{"formula": "AgAuMgBa", "sg": "R3m", "xc": "DFT-PBEsol", "lowest q = 0 optical phonon frequency ν_opt (minus sign if imaginary) [cm-1]": 64.56}
{"formula": "W6Ta5Ti", "sg": "Immm", "xc": "MACE-MPA-0 (machine-learned potential)", "lowest q = 0 optical phonon frequency ν_opt (minus sign if imaginary) [cm-1]": 109.7}